Cu$_6$GeNbS$_8$ (#186), at 600 K by r²SCAN (remark: metallic, and in good metals electrons carry most of the heat; the lattice part leaves out scattering by electrons, so may be too high) -> lattice contribution to the thermal conductivity 2.2 W/(m·K), lattice thermal conductivity κ$_{pure}$ of isotopically pure material 2.2 W/(m·K), κ$_L$ at 100 nm grain size 1.4 W/(m·K), lattice thermal diffusivity (D$_{lat}$) 1.0 mm²/s, heat capacity at constant volume (C$_v$) 2.13 MJ/(m³ K), heat-capacity-weighted phonon–phonon linewidth in per cent of frequency 7.7
PdCrO$_4$ (palladium chromium oxide) (#65), at 600 K by r²SCAN -> lattice contribution to the thermal conductivity 17 W/(m·K), lattice thermal conductivity κ$_{pure}$ of isotopically pure material 17 W/(m·K), κ$_L$ at 100 nm grain size 13 W/(m·K), lattice thermal diffusivity (D$_{lat}$) 4.4 mm²/s, heat capacity at constant volume (C$_v$) 3.78 MJ/(m³ K), heat-capacity-weighted phonon–phonon linewidth in per cent of frequency 2.0